1. GaGeSb$_2$ (space group R-3m, no. 166): PBEsol calculated band gap 0.00 eV
2. NaAg2InCl6 (space group R3), -4.5% biaxial strain in the (0001) plane: optB88-vdW calculated band gap 1.65 eV
3. stannite-type Cu$_2$HgGeS$_4$, biaxial ε$_∥$ = -0.5%, (110) plane: GAM calculated band gap 0.32 eV; vs experimental value: unstrained Cu2HgGeS4 (high-temperature orthorhombic, Pmn21): band gap = 1.6 eV
4. rutile-type CaBr2 (space group P42/mnm): optPBE-vdW calculated band gap 4.43 eV
5. Ba$_4$AuGa (space group P4/mmm, no. 123): r²SCAN calculated band gap 0.00 eV
6. NaAgYInI6 (space group R3), +1% biaxial strain in the (0001) plane: v2-sregTM calculated band gap 2.52 eV
7. YAgO (space group P4/nmm, no. 129): HSE06 calculated band gap 0.00 eV
8. wurtzite-stannite CZSiS, biaxial ε$_∥$ = -1.5%, (001) plane: HSE06 calculated band gap 2.78 eV; vs experimental value: unstrained Cu2ZnSiS4 (orthorhombic, wurtzite-derived, Pmn21): band gap = 3.04 eV